crystal & case & method & remark & result \\
\hline
pair of neutral S and Hf atoms in vacuum & lowest electronic state found, unrestricted calculation & scalar-relativistic r2SCAN & - & expectation value of S² (0.25 Å apart) 0.00; expectation value of S² (0.3 Å apart) 0.00; expectation value of S² (0.35 Å apart) 0.00; expectation value of S² (0.4 Å apart) 0.00; expectation value of S² (0.45 Å apart) 2.00; expectation value of S² (0.5 Å apart) 0.00 \\
pair of neutral Li and Te atoms in vacuum & lowest electronic state found, unrestricted calculation & scalar-relativistic r2SCAN & - & expectation value of S² (1.4 Å apart) 0.76; expectation value of S² (1.5 Å apart) 0.76; expectation value of S² (1.6 Å apart) 0.76; expectation value of S² (1.8 Å apart) 0.76; expectation value of S² (2 Å apart) 0.76 \\
pair of neutral C and Ca atoms in vacuum & lowest electronic state found, unrestricted calculation & scalar-relativistic r2SCAN & - & expectation value of S² (0.35 Å apart) 0.00; expectation value of S² (0.4 Å apart) 0.00; expectation value of S² (0.45 Å apart) 0.00; expectation value of S² (0.5 Å apart) 0.00; expectation value of S² (0.6 Å apart) 0.00; expectation value of S² (0.7 Å apart) 0.00 \\
an isolated pair of neutral Sc and Au atoms & lowest electronic state found, spin-unrestricted & scalar-relativistic r2SCAN & - & expectation value of S² (2.2 Å apart) 2.00 \\
pair of neutral Ne and Al atoms in vacuum & lowest electronic state found, unrestricted calculation & scalar-relativistic r2SCAN & - & expectation value of S² (0.1 Å apart) 3.75; expectation value of S² (0.15 Å apart) 0.75; expectation value of S² (0.2 Å apart) 0.76; expectation value of S² (0.25 Å apart) 0.77; expectation value of S² (0.3 Å apart) 0.77; expectation value of S² (0.35 Å apart) 0.77 \\
pair of neutral H and Mo atoms in vacuum & lowest electronic state found, unrestricted calculation & scalar-relativistic r2SCAN & - & expectation value of S² (1.2 Å apart) 8.76; expectation value of S² (1.3 Å apart) 8.76; expectation value of S² (1.4 Å apart) 8.76 \\
pair of neutral Cr and Ag atoms in vacuum & lowest electronic state found, unrestricted calculation & scalar-relativistic r2SCAN & - & expectation value of S² (2 Å apart) 8.84; expectation value of S² (2.2 Å apart) 8.87; expectation value of S² (2.4 Å apart) 8.91 \\
pair of neutral K and Te atoms in vacuum & lowest electronic state found, unrestricted calculation & scalar-relativistic r2SCAN & - & expectation value of S² (2 Å apart) 0.75; expectation value of S² (2.2 Å apart) 0.76; expectation value of S² (2.4 Å apart) 0.76; expectation value of S² (2.6 Å apart) 0.76 \\
an isolated pair of neutral V and Cu atoms & lowest electronic state found, spin-unrestricted & scalar-relativistic r2SCAN & - & expectation value of S² (1.1 Å apart) 6.02; expectation value of S² (1.2 Å apart) 6.02; expectation value of S² (1.3 Å apart) 6.02; expectation value of S² (1.4 Å apart) 6.03; expectation value of S² (1.5 Å apart) 6.04; expectation value of S² (1.6 Å apart) 6.06 \\
pair of neutral Fe and Co atoms in vacuum & lowest electronic state found, unrestricted calculation & scalar-relativistic r2SCAN & - & expectation value of S² (0.25 Å apart) 3.76; expectation value of S² (0.3 Å apart) 3.76; expectation value of S² (0.35 Å apart) 3.76; expectation value of S² (0.4 Å apart) 3.76; expectation value of S² (0.45 Å apart) 0.75; expectation value of S² (0.5 Å apart) 3.76 \\
pair of neutral Cu and La atoms in vacuum & lowest electronic state found, unrestricted calculation & scalar-relativistic r2SCAN & - & expectation value of S² (0.3 Å apart) 1.00; expectation value of S² (0.35 Å apart) 1.00; expectation value of S² (0.4 Å apart) 1.01; expectation value of S² (0.45 Å apart) 6.00; expectation value of S² (0.5 Å apart) 6.01; expectation value of S² (0.6 Å apart) 6.01 \\
pair of neutral Br and I atoms in vacuum & lowest electronic state found, unrestricted calculation & scalar-relativistic r2SCAN & - & expectation value of S² (2.2 Å apart) 0.00; expectation value of S² (2.4 Å apart) 0.00 \\
an isolated pair of neutral Ne and Pb atoms & lowest electronic state found, spin-unrestricted & scalar-relativistic r2SCAN & - & expectation value of S² (2 Å apart) 2.01; expectation value of S² (2.2 Å apart) 2.01; expectation value of S² (2.4 Å apart) 2.00; expectation value of S² (2.6 Å apart) 2.00; expectation value of S² (2.8 Å apart) 2.00 \\
pair of neutral Ar and Fe atoms in vacuum & lowest electronic state found, unrestricted calculation & scalar-relativistic r2SCAN & - & expectation value of S² (0.5 Å apart) 0.00; expectation value of S² (0.6 Å apart) 0.00; expectation value of S² (0.7 Å apart) 0.00; expectation value of S² (0.8 Å apart) 0.00; expectation value of S² (0.9 Å apart) 0.00; expectation value of S² (1 Å apart) 2.01 \\
pair of neutral Sb and Re atoms in vacuum & lowest electronic state found, unrestricted calculation & scalar-relativistic r2SCAN & - & expectation value of S² (1.5 Å apart) 2.02; expectation value of S² (1.6 Å apart) 2.02; expectation value of S² (1.8 Å apart) 1.01; expectation value of S² (2 Å apart) 2.15; expectation value of S² (2.2 Å apart) 2.42; expectation value of S² (2.4 Å apart) 6.39 \\
an isolated pair of neutral N and Tl atoms & lowest electronic state found, spin-unrestricted & scalar-relativistic r2SCAN & - & expectation value of S² (1.1 Å apart) 0.00; expectation value of S² (1.2 Å apart) 0.00; expectation value of S² (1.3 Å apart) 0.00; expectation value of S² (1.4 Å apart) 0.00; expectation value of S² (1.5 Å apart) 0.00; expectation value of S² (1.6 Å apart) 0.00 \\
pair of neutral Si and Sb atoms in vacuum & lowest electronic state found, unrestricted calculation & scalar-relativistic r2SCAN & the basis may hold a barely bound electron too tightly & expectation value of S² (0.4 Å apart) 0.96 \\
an isolated pair of neutral Co and Br atoms & lowest electronic state found, spin-unrestricted & scalar-relativistic r2SCAN & - & expectation value of S² (1.2 Å apart) 2.01; expectation value of S² (1.3 Å apart) 2.01; expectation value of S² (1.4 Å apart) 2.01; expectation value of S² (1.5 Å apart) 2.01; expectation value of S² (1.6 Å apart) 2.01; expectation value of S² (1.8 Å apart) 2.01 \\
an isolated pair of neutral Ag and Ba atoms & lowest electronic state found, spin-unrestricted & scalar-relativistic r2SCAN & - & expectation value of S² (0.8 Å apart) 3.76; expectation value of S² (0.9 Å apart) 0.76; expectation value of S² (1 Å apart) 0.77; expectation value of S² (1.1 Å apart) 0.77; expectation value of S² (1.2 Å apart) 0.77; expectation value of S² (1.3 Å apart) 0.77 \\
pair of neutral Al and Pt atoms in vacuum & lowest electronic state found, unrestricted calculation & scalar-relativistic r2SCAN & - & expectation value of S² (0.6 Å apart) 3.76; expectation value of S² (0.7 Å apart) 3.76; expectation value of S² (0.8 Å apart) 3.76; expectation value of S² (0.9 Å apart) 3.76; expectation value of S² (1 Å apart) 3.76; expectation value of S² (1.1 Å apart) 0.75 \\
pair of neutral Sc and Ta atoms in vacuum & lowest electronic state found, unrestricted calculation & scalar-relativistic r2SCAN & - & expectation value of S² (1.3 Å apart) 1.01; expectation value of S² (1.4 Å apart) 1.01; expectation value of S² (1.5 Å apart) 1.01; expectation value of S² (1.6 Å apart) 1.01; expectation value of S² (1.8 Å apart) 2.04; expectation value of S² (2 Å apart) 2.06 \\
pair of neutral Be and Ag atoms in vacuum & lowest electronic state found, unrestricted calculation & scalar-relativistic r2SCAN & - & expectation value of S² (0.9 Å apart) 0.76; expectation value of S² (1 Å apart) 0.76; expectation value of S² (1.1 Å apart) 0.77; expectation value of S² (1.2 Å apart) 0.77; expectation value of S² (1.3 Å apart) 0.77; expectation value of S² (1.4 Å apart) 0.77 \\
an isolated pair of neutral Cl and Ar atoms & lowest electronic state found, spin-unrestricted & scalar-relativistic r2SCAN & - & expectation value of S² (0.45 Å apart) 0.75; expectation value of S² (0.5 Å apart) 0.75; expectation value of S² (0.6 Å apart) 0.75; expectation value of S² (0.7 Å apart) 3.76; expectation value of S² (0.8 Å apart) 0.75; expectation value of S² (0.9 Å apart) 0.75 \\
pair of neutral Pd and Au atoms in vacuum & lowest electronic state found, unrestricted calculation & scalar-relativistic r2SCAN & - & expectation value of S² (1.5 Å apart) 0.78; expectation value of S² (1.6 Å apart) 0.76; expectation value of S² (1.8 Å apart) 0.75; expectation value of S² (2 Å apart) 0.75; expectation value of S² (2.2 Å apart) 0.75; expectation value of S² (2.4 Å apart) 0.76 \\
pair of neutral H and Y atoms in vacuum & lowest electronic state found, unrestricted calculation & scalar-relativistic r2SCAN & - & expectation value of S² (0.6 Å apart) 0.00; expectation value of S² (0.7 Å apart) 0.00; expectation value of S² (0.8 Å apart) 0.00; expectation value of S² (0.9 Å apart) 0.00; expectation value of S² (1 Å apart) 0.00; expectation value of S² (1.1 Å apart) 0.00 \\
isolated neutral Ru–Ru atom pair & lowest electronic state found, unrestricted calculation & scalar-relativistic r2SCAN & - & expectation value of S² (0.3 Å apart) 0.00; expectation value of S² (0.35 Å apart) 6.00; expectation value of S² (0.4 Å apart) 0.00; expectation value of S² (0.45 Å apart) 2.33; expectation value of S² (0.5 Å apart) 6.02; expectation value of S² (0.6 Å apart) 12 \\
pair of neutral Zn and Xe atoms in vacuum & lowest electronic state found, unrestricted calculation & scalar-relativistic r2SCAN & - & expectation value of S² (0.3 Å apart) 0.00; expectation value of S² (0.35 Å apart) 0.00; expectation value of S² (0.4 Å apart) 2.00; expectation value of S² (0.45 Å apart) 6.01; expectation value of S² (0.5 Å apart) 6.00; expectation value of S² (0.6 Å apart) 1.01 \\
an isolated pair of neutral Ge and Tc atoms & lowest electronic state found, spin-unrestricted & scalar-relativistic r2SCAN & - & expectation value of S² (0.7 Å apart) 0.75; expectation value of S² (0.8 Å apart) 0.75; expectation value of S² (0.9 Å apart) 0.75; expectation value of S² (1 Å apart) 0.75; expectation value of S² (1.1 Å apart) 0.75; expectation value of S² (1.2 Å apart) 0.75 \\
pair of neutral N and Sr atoms in vacuum & lowest electronic state found, unrestricted calculation & scalar-relativistic r2SCAN & - & expectation value of S² (0.45 Å apart) 0.76; expectation value of S² (0.5 Å apart) 0.75; expectation value of S² (0.6 Å apart) 0.75; expectation value of S² (0.7 Å apart) 0.75; expectation value of S² (0.8 Å apart) 0.75; expectation value of S² (0.9 Å apart) 0.75 \\
pair of neutral Al and Br atoms in vacuum & lowest electronic state found, unrestricted calculation & scalar-relativistic r2SCAN & - & expectation value of S² (1.8 Å apart) 0.00; expectation value of S² (2 Å apart) 0.00 \\
an isolated pair of neutral Cl and Bi atoms & lowest electronic state found, spin-unrestricted & scalar-relativistic r2SCAN & - & expectation value of S² (2.2 Å apart) 2.01 \\
pair of neutral Sc and Mo atoms in vacuum & lowest electronic state found, unrestricted calculation & scalar-relativistic r2SCAN & - & expectation value of S² (0.6 Å apart) 0.75; expectation value of S² (0.7 Å apart) 0.75; expectation value of S² (0.8 Å apart) 0.75; expectation value of S² (0.9 Å apart) 0.76; expectation value of S² (1 Å apart) 0.75; expectation value of S² (1.1 Å apart) 0.75 \\